DFT results

Ag$_2$AlF$_5$ (Immm, #71) by PET-MAD-S 1.6 (machine-learned potential) (remark: without LO-TO splitting) => ω$_{max}$(Γ) 603 cm-1